Simulation summary

PBEsol run on cubic Sc3TlB in Pm-3m finished: magnetization M = 0.00 Bohr magnetons per atom
r²SCAN+U run on LiCoPO4 in Pnma finished: incompressibility = 103 GPa